Simulation summary

## Si(CH3)F2-OSiH3 in water, prior to attack on the bond marked by the dash
ωB97M-V/SMD//B3LYP-D4 results
Wiberg index of the scissile Si–O bond to the leaving group: 0.78
q_IAO(central Si): 1.97 e
leaving-oxygen IAO charge: -1.02 e
E(HOMO): -11.465 eV
lowest unoccupied molecular orbital (LUMO) energy (state may be diffuse): 0.799 eV

## GaN (wurtzite), Be content 25% and Hf content 25% of cation sites, fully relaxed, single Ga24Be12Hf12N48 SQS
r2SCAN+rVV10 results
mean internal coordinate u: 0.3968

## surface reaction SiH3CH3* → SiH2CH3* + H* over NiSi(111) (Ni/Si termination) at a Me-amd coverage of 1.9 per nm², 1.54 nm² cell, Me-amd: N,N'-dimethylacetamidinate
harmonic transition-state theory on optB88-vdW//rev-vdW-DF2 results
remark: the same calculation in rev-vdW-DF2 missed its lab check on clean surfaces' barriers; the layer rearranges into a higher form than its reference, and a lower one may exist; the search may have missed a lower arrangement of the layer
log10 of the backward rate constant in site⁻¹ s⁻¹ at 300 °C and unit coverages: 0.8

## bare Pt(111) surface, ordered monolayer of the phosphonic acid C11H25O4P (R-PO(OH)2 → RPO3H* + ½ H2, R = 11-hydroxyundecyl), surface density 3.75 molecules per nm², 1 in each cell
rev-vdW-DF2 results
n(gauche) for the tail bonds: 0 per cell
average number of bonds anchoring the adsorbate to the surface: 2 per molecule
mean molecule–substrate oxygen–platinum bond distance: 2.17 Å

## rutile-type GeO2(110) bearing 5.6 terminal F/nm² and 5.6 bridging F/nm² after fluorination, etch step *GeF + HF(g) → *GeF-F + H (on 1 O) (HF splitting its H-F bond), computational cell spanning 1.07 nm² in the surface plane
HSE06-D3(BJ)//r2SCAN+rVV10 results
remark: not checked against measurements; other bonds change too; sensitive to the slab's thickness
E_a (from the adsorbed state): 2.37 eV
transition-state energy relative to the separated reactants: 2.09 eV
activation energy of the reverse reaction: 0.83 eV

## reaction NiCp2(g) + CH3CH(CH3)OH(g) → Ni(s) + 2 CpH(g) + CH3C(CH3)O(g)
ωB97M(2) with measured sublimation enthalpies results
remark: the same calculation in ωB97M-V missed its lab check
Δ_rH(298 K): 0.79 eV

## c-boron phosphide, Br_P center
DD-RSH-CAM results
d_min(Br–B), q = +1: 2.15 Å
off-center displacement of Br (charge state +1): 0.03 Å
d_min(Br–B), q = 0: 2.15 Å
off-center displacement of Br (charge state 0): 0.02 Å

## sapphire (aluminium oxide), C_O-F_O pair, charge +1, spin 1, about C1 symmetry, nucleus: O with 4 Al at 1.86 to 2.09 Å, 2.56 Å from the atom with the most spin
r2SCAN on HSE06 geometries results
remark: the ground state is unsure; in a test radical the isotropic part was over 25% off the all-electron value
isotropic hyperfine interaction with the oxygen-17 nucleus: -20.2 MHz
¹⁷O anisotropic HFCC A_aniso (A∥ = A_iso + 2A_aniso): -6.12 MHz

## rutile titania, Ru_Ti center, charge +1, spin 3/2, about D2h symmetry
DD-PBE0 on HSE06 geometries results
N↑ − N↓ summed over all O atoms: 0.95 electrons
N↑ − N↓ summed over all Ru atoms: 1.98 electrons
N↑ − N↓ summed over all Ti atoms: 0.07 electrons

## indium gallium oxide (amorphous, 1 In per 5 Ga), O atom (bonded to 3 Ga; 3.40 Å from the defect) at an O vacancy holding one H (charge +1; as H on metal; the missing O was bonded to 1 In and 2 Ga; nearest metals Ga at 1.8 Å, In at 2.3 Å, Ga at 3.0 Å, Ga at 3.6 Å and Ga at 3.7 Å)
r²SCAN results
remark: such values missed their lab check; a learned potential made the glass; includes a lasting rearrangement of the glass
¹⁷O C_Q: 5.18 MHz
EFG asymmetry parameter η: 0.71

## gallium zinc oxide (amorphous, 1 Ga per 2 Zn), O atom (neighbours Zn at 1.94 Å (which has 4 O), Zn at 1.99 Å (4 O), Zn at 2.00 Å (4 O), Zn at 2.00 Å (4 O)), defect-free quenched configuration #2, spectral broadening 1 eV, measured ZnO peak used as the energy calibration standard
r2SCAN with half a core hole results
remark: such values missed their lab check; a learned potential made the glass
oxygen K-edge photoabsorption onset (defined by σ reaching 0.25 Mb): 532.31 eV
centre of gravity of the oxygen K-edge X-ray absorption spectrum over 528–548 eV: 538.72 eV
1st peak energy in O K-XANES (of 2 peaks): 536.1 eV
absorption peak position E_peak at the O K edge (peak 2 of 2): 544.3 eV

## amorphous phase of In-Ga-Zn-O with 1:1:2 cation stoichiometry, O atom (bonded to 2 In and 1 Zn; 3.92 Å from the defect) at interstitial H (charge -1; as a hydroxyl; nearest metals Zn at 2.5 Å, Zn at 2.5 Å, Zn at 2.7 Å, Ga at 2.8 Å and In at 3.1 Å)
r²SCAN results
remark: not checked against measurements; a learned potential made the glass; it may ionize in a larger cell; metals trap two of the electrons, and in HSE06 such forms are almost never as stable as charge +1; includes a lasting rearrangement of the glass; without the cell's charged background, about 0.2 eV higher per unit of positive charge; with the core hole its sign may differ
initial-state O 1s core-level binding energy shift relative to the O average in the defect-free film: -0.58 eV
change in the atom's initial-state O 1s binding energy on introducing the defect: 0.01 eV

## dissociation of adsorbed SiIOH into adsorbed OH and SiI on the Si-terminated (112) surface of tetragonal MoSi2
harmonic transition-state theory on optB88-vdW//rev-vdW-DF2 results
remark: the same calculation in rev-vdW-DF2 missed its lab check on barriers
log10(k_1/s⁻¹), forward step, T = 200 °C: 8.2
log10(k_1/s⁻¹), forward step, T = 300 °C: 8.9
log10(k_1/s⁻¹), forward step, T = 400 °C: 9.5

## α-cristobalite SiO2(101) with 4.9 single silanols per nm², band of the rock of CH3 bonded to N (mixed with the rock of CH3 bonded to C; the lower in wavenumber of 2 such; 2 modes per cell) at the reacting site before the step O-Hf(NEtMe)(OH)2* + H2O → O-Hf(OH)3* + HNEtMe (earlier: Hf(NEtMe)4 binds at O-H and loses NEtMe as HNEtMe, then H2O replaces the grafted group's NEtMe with OH, releasing HNEtMe (twice)), 1.6 nm² cell
r2SCAN+rVV10 results
remark: such values missed their lab check in r2SCAN+rVV10
harmonic band position averaged over modes with intensities as weights: 1107 1/cm

## rutile SnO2 (P42/mnm), Sb on Sn's site next to Zn on Sn's site, charge 0, spin 1/2, about Cs symmetry, nucleus: Sn with 6 O at 2.06 to 2.08 Å, 4.8 Å from the atom with the most spin, mean of 2 alike
r2SCAN on HSE06 geometries results
integrated spin magnetization in the atom's Voronoi volume: 0.000 electrons

## In2O3 with an amorphous structure, O atom (bonded to 4 In; 3.93 Å from the defect) at interstitial H (charge -1; as H on metal; nearest metals In at 2.1 Å, In at 2.2 Å, In at 2.4 Å, In at 2.5 Å and In at 3.2 Å)
r²SCAN results
remark: not checked against measurements; a learned potential made the glass; usually not the lowest form at this charge; includes a lasting rearrangement of the glass; without the cell's charged background, about 0.2 eV higher per unit of positive charge; with the core hole its sign may differ
initial-state O 1s core-level binding energy shift relative to the O average in the defect-free film: -0.19 eV
change in the atom's initial-state O 1s binding energy on introducing the defect: 0.08 eV

## transition state of the gas-phase abstraction Ir(cod)Cp + H → Ir(cyclo[CH2CH2CHCHCH2CHCHCH])Cp + H2, doublet path; cod: 1,5-cyclooctadiene
ωB97X-D3(BJ) results
imaginary frequency ν‡ (absolute value): 1325 1/cm
Hirshfeld group charge Q of the atoms originating from the first reactant: 0.06 e
spin density summed over the first reactant's atoms: 0.54

## carbon interstitial close to the amorphous HfO2/amorphous InGaZn4O7 interface, 4.5 Å into the amorphous InGaZn4O7 from interface 2, bonded to 3 O at charge +4, bonded to 1 Ga + 2 O at charge +2
HISS results
remark: one site in one model; a metastable level in HSE06; includes a wider rearrangement of the stack; the defect moves or rebonds away from this site; not converged with the cell's size; the same calculation in HSE06 missed its lab check
ε(+3/+2) − E_VBM, a-InGaZn4O7: 2.40 eV

## m-hafnium dioxide, Ba_Hf-S_O pair, charge +2, on the O site with 3 Hf at 2.04 to 2.14 Å, atom: S with 2 O at 1.65 to 1.66 Å, 4 Hf at 2.47 to 3.31 Å and 1 Ba at 3.14 Å, part of the defect
r²SCAN results
net Bader charge on S in the ground state: 1.06 e

## diamond cubic silicon (Fd-3m), Au_Si-Se_Si pair, charge +2, spin 1/2, about Cs symmetry, nucleus: Si with 4 Si at 2.35 to 2.37 Å, 7.82 Å from the atom with the most spin, mean of 2 alike
HSE results
remark: the isotropic part lacks core polarization
²⁹Si A-tensor principal component of least magnitude: -6.39 MHz
intermediate-magnitude principal value of the ²⁹Si hyperfine tensor: -6.84 MHz
largest-magnitude principal value of the ²⁹Si hyperfine tensor: -14.6 MHz

## I adatom on Al-precovered (17.2 per nm²), Al-terminated Al3Ta(110), 1.4 nm² of surface per periodic cell
RPBE//rev-vdW-DF2 results
remark: the same calculation in rev-vdW-DF2 missed its lab check on clean surfaces
surface binding energy of the adsorbate, E_b (negative if bound): -2.23 eV
shift in adsorption energy vs. the clean surface (positive if weaker): 0.26 eV

## a parallel bilayer of CdI2-type CaBr2 midway between AbC AbC and AbC BcA stacking, sites lettered from the bottom, anions in capitals
DFT-LDA results
remark: not checked against measurements
total energy referenced to the AbC AbC stacking order: 13.89 meV per unit cell
vertical separation between the closest atomic planes of neighboring layers: 3.140 Å

## HfZrO4 (HZO) (Pc), W_Hf-Vac_O pair, polar orthorhombic phase, Hf and Zr in alternate (001) planes, charge 0, spin 1, on the O site with 2 Hf and 2 Zr at a mean 2.19 Å, about C1 symmetry, nucleus: Zr with 6 O at 2.07 to 2.21 Å, 3.33 Å from the atom with the most spin
HSE results
remark: hardly checked against measurements for such a metal; the isotropic part is numerically unsure by about 3 MHz; the isotropic part lacks core polarization
⁹¹Zr principal hyperfine coupling constant of smallest magnitude: 12.9 MHz
zirconium-91 principal hyperfine coupling (intermediate in magnitude): 13.8 MHz
zirconium-91 principal hyperfine coupling (largest in magnitude): 17.1 MHz

## reactant complex of the gas-phase ligand exchange NiH(tmeda)Cl + BH3 → NiH2(tmeda) + BH2Cl, triplet; tmeda: tetramethylethylenediamine
ωB97X-V results
d(Ni–B) of the additional bond between the reactants: 2.02 Å
Mayer bond order for the additional inter-reactant Ni-B bond: 0.51
d(Ni–H) of the additional bond between the reactants: 1.94 Å
Mayer bond order for the additional inter-reactant Ni-H bond: 0.19
d(H–B) of the additional bond between the reactants: 1.27 Å
Mayer bond order for the additional inter-reactant H-B bond: 0.72